DFT results

When Sc2ZrPd (P4/mmm) is calculated with r2SCAN, the bulk modulus is 86 GPa.
When Sr3In3Ga2 (Cmcm) is calculated with r2SCAN, the bulk modulus is 39 GPa.
We ran r2SCAN on HgZrF6 (Fm-3m) and found that its bulk modulus is 71 GPa.
When Nb4Mo3Mn (P4/mmm) is calculated with r2SCAN, the bulk modulus is 186 GPa.
When Ca2HfPt7As3 (I-4m2) is calculated with r2SCAN, the bulk modulus is 145 GPa.
We ran r2SCAN on MoAlSi (P3212) and found that its bulk modulus is 190 GPa.
We ran r2SCAN on Y3Sc4S8 (C2/m) and found that its bulk modulus is 88 GPa.
We ran r2SCAN on CuAu3 (P4/mmm) and found that its bulk modulus is 155 GPa.
We ran r2SCAN on MgTiCuZn (F-43m) and found that its bulk modulus is 103 GPa.
We ran r2SCAN on CuUO4 (P21/c) and found that its bulk modulus is 119 GPa.
We ran r2SCAN on Sc4Sb2O (I4/mmm) and found that its bulk modulus is 90 GPa.
We ran r2SCAN on Ba3Pd4In2 (C2/m) and found that its bulk modulus is 49 GPa.
Experimentally, Be3Al2Si6O18 (P6/mcc) has a bulk modulus of 176 GPa (beryl, single crystal, 298 K, adiabatic). We ran r2SCAN on beryl (Be3Al2Si6O18) and found that its bulk modulus is 186 GPa.
When Ni21Sn2P6 (Fm-3m) is calculated with r2SCAN, the bulk modulus is 204 GPa.
When TiVNi6 (P-6m2) is calculated with r2SCAN, the bulk modulus is 223 GPa.
We ran r2SCAN on PtAuF6 (P-1) and found that its bulk modulus is 37 GPa.